First-principles data

When VCu3Se2S2 (Cmm2) is calculated with LDA (remark: doubtful: it includes the strain energy of another functional's geometry), the E_form is -0.58 eV/atom.
We ran HSE on B2NP (11-20) (P3m1) (4.3 Å film) and found that its calculated E_g (direct) is 1.675 eV.
When GaIn5P2As4 (Pm) is calculated with MACE-MPA-0 (machine-learned potential), the average volume per atom is 27.6 Å^3/atom.
We ran PBE+D3(BJ) on MgCd2Zn3O6 (C2) and found that its electron effective mass is 0.14 m0.